DFT results

1. atomic nitrogen occupying a subsurface interstice of silicon/titanium-terminated TiSi(210), axes b < c < a, the most weakly bound atom of an adsorbed layer of 10.3 N atoms/nm² (10 per cell), with the others left on the surface, most stable site up to 2.15 Å deep: rev-vdW-DF2 (remark: the layer reconstructs the surface, and other reconstructions may be lower) vibrational wavenumber of N in the frozen host (lowest of its three modes) 411 cm-1, N vib. freq. (fixed host, 2nd highest of 3 modes) 421 cm-1, wavenumber ν̃ of the highest of three localised nitrogen vibrations in a static lattice 730 cm-1
2. SiF₃-NHSi(OH)₃ + H₃O⁺ acid hydrolysis reaction in water (Si–N cleavage, silicon nitride cluster model), 3 additional explicit H₂O, etchant at 1 mol L⁻¹, associative reaction path: PBE0-D3(BJ)/SMD//B3LYP-D4 (remark: this method missed its lab check) free energy of adduct intermediate IM3 with respect to the isolated reactants at 25 °C 6.1 kJ mol⁻¹, G(TS4) − G(separated reactants) for Si-N cleavage at 25 °C 24.2 kJ mol⁻¹, free energy of the product complex with respect to the isolated reactants at 25 °C -28.9 kJ mol⁻¹
3. NbSi₂ (niobium disilicide) [P6₂22, No. 180], Au interstitial (Auᵢ): optB86b-vdW on r2SCAN geometries (remark: not checked against measurements) dissolution energy of Au, referenced to bulk Au 3.95 eV
4. CCHC* → CHC* + C* on O-precovered Ir(211) (5.5 O/nm²), surface cell area 1.09 nm²: harmonic transition-state theory on optB88-vdW//rev-vdW-DF2 (remark: the same calculation in rev-vdW-DF2 missed its lab check on clean surfaces' barriers) base-10 logarithm of the forward reaction rate constant in s⁻¹ at 200 °C -0.5, base-10 logarithm of the forward reaction rate constant in s⁻¹ at 300 °C 1.9, base-10 logarithm of the forward reaction rate constant in s⁻¹ at 400 °C 3.5, log10 of the reverse rate constant in s⁻¹ at 300 °C, per site at unit coverages -2.4
5. ordered ZnSe₀.₂₅S₀.₇₅ [P4̄3m, No. 215], Sb-on-S substitution (SbS), ordered alloy: DD-RSH-CAM (remark: this charge state isn't settled) minimum Sb–Zn interatomic distance in charge state 0 2.54 angstrom, displacement of Sb from the lattice site in charge state 0 0.07 angstrom, minimum Sb–Zn interatomic distance in charge state -1 2.51 angstrom, displacement of Sb from the lattice site in charge state -1 0.01 angstrom
6. ordered Hf₀.₅Zr₀.₅O₂ [Pc, No. 7], La-Y pair (LaZr–YHf), polar orthorhombic phase, Hf and Zr in alternate (001) planes, charge -1, spin 1/2, about C1 symmetry, nucleus: Zr with 7 O at 2.03 to 2.31 Å, 2.13 Å from the atom with the most spin: hybrid DFT (HSE06) (remark: this charge is never the stable one; the isotropic part lacks core polarization) ⁹¹Zr anisotropic hyperfine coupling constant b (A∥ = a + 2b) -0.98 MHz
7. lone Sn adatom on stepped Hf(0001) at the B step (triangular microfacet): transition-state theory on PBEsol (remark: the same calculation in r2SCAN+rVV10 missed its lab check on barriers; the prefactor is assumed, and may be tenfold off) interlayer mass-transport rate per path, exchange mechanism, downward, at 25 °C 6.6e+09 s⁻¹, interlayer mass-transport rate per path, exchange mechanism, downward, at 100 °C 2.1e+10 s⁻¹, interlayer mass-transport rate per path, exchange mechanism, downward, at 250 °C 7.5e+10 s⁻¹
8. Ta₂C (tantalum hemicarbide) [P3̄m1, No. 164], B interstitial (Bᵢ), ground-state configuration, B adjacent to 6 Ta and 2 C: DFT (r2SCAN) smallest ħω of the three localized B modes in a rigid host lattice 84 meV, energy quantum of the second-highest of the three localised boron vibrations with the host held fixed 84 meV, highest vibrational mode energy ħω of B (host atoms fixed) 90 meV
9. dimerized Si₀.₅Ge₀.₅(100)-(2×1) with all dimer atoms singly capped by fluorine, etch step H(g) → H (on the site's neighbour Ge), with the surface's Ge-Ge parted (the first reaction of H• near the Ge-Ge back bond of (*Ge)(*Si)(*SiF)GeF), near the site: one Ge that starts bonded to Si at 2.37, Ge at 2.43, Ge at 2.45 and Ge at 2.45 Å, 1.22 nm² cell: r2SCAN+rVV10 (remark: one random arrangement of the alloy) product Ge-H bond length (new bond) 1.56 angstrom
10. H-terminated Ge(111) (one H per surface Ge atom), etch step (*Ge)SiI3 + HCl(g) → *GeH + SiI3Cl(g) (HCl breaking the last Si-Ge back bond), 1.25 nm² surface cell: transition-state theory on rev-vdW-DF2//r2SCAN+rVV10 (remark: r2SCAN+rVV10 missed its lab check on barriers) common logarithm of the rate in s⁻¹ per empty site for crossing the barrier from the gas at 1 Torr and 25 °C -23.3, common logarithm of the rate in s⁻¹ per empty site for crossing the barrier from the gas at 1 Torr and 250 °C -12.0, common logarithm of the rate in s⁻¹ per empty site for crossing the barrier from the gas at 1 Torr and 600 °C -5.8, log base 10 of the per-second reaction rate constant of the adsorbed species at 25 °C -17.9, log base 10 of the per-second reaction rate constant of the adsorbed species at 250 °C -5.2
11. O located at the Σ5 (001) twist grain boundary of fcc Al, A = 0.80 nm² per solute: DFT (r2SCAN) (remark: only its sign was checked against measurements) change in ideal work of separation per segregant atom, Rice-Wang thermodynamic model, segregant at its most favourable site on either fracture surface (negative if embrittling) 0.08 eV, work of separation with solute minus that without, per area (solute at the most stable site of either fracture surface) 0.02 J m-2
12. non-crystalline In–Ga–Zn oxide with [In]:[Ga]:[Zn] = 3:1:2, O atom (bonded to 3 In and 1 Ga; 3.23 Å from the defect) at an O vacancy (charge 0; the missing O was bonded to 1 In and 2 Zn; nearest metals Zn at 1.7 Å, Zn at 1.8 Å, In at 1.8 Å, In at 3.2 Å and Ga at 3.5 Å): DFT (r2SCAN) (remark: such values missed their lab check; a learned potential made the glass) NQCC C_Q for ¹⁷O 2.97 MHz, electric field gradient asymmetry parameter 0.61